Computed values

Q: What does r2SCAN give for ScAlB<sub>2</sub>N<sub>4</sub> (Pm)?
A: The mean atomic volume is 8.9 A^3/atom.

Task: estimate the PET-OMAD-S (machine-learned potential) result for HgCd3Te4 (Pmm2).
Answer: mean atomic volume 34.4 A^3/atom

Task: estimate the LDA result for GaOF (R3m) (at 6 GPa).
Answer: mean atomic volume 10.0 A^3/atom

Task: estimate the HSE03+SOC result for BiInF4 (C2/c).
Answer: mean atomic volume 21.5 A^3/atom